DFT results

r²SCAN+rVV10 predicts that CsRbVS3 (C2/m) has a CBM effective mass of 3.50 m_0.
r²SCAN predicts that Sr2Pd4Sn3As (P-4m2) has an avg. Bader vol. (Sr) of 19.4 Å³, an avg. Bader vol. (Pd) of 23.3 Å³, an avg. Bader vol. (Sn) of 23.8 Å³ and an avg. Bader vol. (As) of 23.2 Å³.